Compound	Symmetry	Case	Functional	WF [eV]
Sc2CuAl3	R-3m	(12-32) surface	DFT-r2SCAN	3.84
(211) Ca3NTe surface	Pm-3m	-	DFT-r2SCAN	2.41
Ba2IrO6	Fm-3m	(110) surface	DFT-r2SCAN	5.47
(10-16) ordered Hf0.5Ti0.5N surface	P63/mmc	-	DFT-r2SCAN	3.39